Computed values

1. ThIr2Si2 (P4/nmm), +3% biaxial strain in the (001) plane: SevenNet-0 (machine-learned potential) (remark: without LO-TO splitting) highest phonon wavenumber at q = 0 (without LO–TO splitting) 369 cm-1
2. Ga3NPAs (P3m1): PET-OMat-S (machine-learned potential) (remark: without LO-TO splitting) highest phonon wavenumber at q = 0 (without LO–TO splitting) 547 cm-1
3. NbC (P-6m2), on the lattice of WC: PBE (remark: without LO-TO splitting) highest phonon wavenumber at q = 0 (without LO–TO splitting) 619 cm-1 [experimental value: unstrained NbC (Fm-3m): zone-centre TO phonon 17 THz (zone-centre optical mode, TO and LO not distinguished)]
4. Zn3Cd3S5Se (P3m1): PET-OMat-S (machine-learned potential) (remark: without LO-TO splitting) highest phonon wavenumber at q = 0 (without LO–TO splitting) 317 cm-1